First-principles data

monoclinic CuAgHgSiS4 (Pc) by evGW0@r²SCAN → theoretical electronic band gap 1.3 eV
orthorhombic BaCa2Pb (Cmcm) by PBEsol → theoretical electronic band gap 0.0 eV
hexagonal Li2S (11-20) surface (P63/mmc), 7.8 Å thick by PBEsol → theoretical electronic band gap 3.3 eV
Cs2UO4 (I4/mmm), (100) surface, 8.7 Å film by HSEsol → theoretical electronic band gap 3.4 eV
triclinic ordered Cd0.6Hg0.4S0.2Te0.8 (010) surface (P1), 9.0 Å thick by PBEsol → theoretical electronic band gap 1.1 eV
Ti4VN4 (I4/m), (001) surface, 4.2 Å film by r²SCAN+D3(BJ) → theoretical electronic band gap 0.0 eV
monoclinic BaAuSbSe3 (010) surface (P21/m), 6.1 Å thick by PBEsol → theoretical electronic band gap 0.8 eV
CoS2O6F2 (P-3), sheet, 1 layer by HSE06 → theoretical electronic band gap 4.9 eV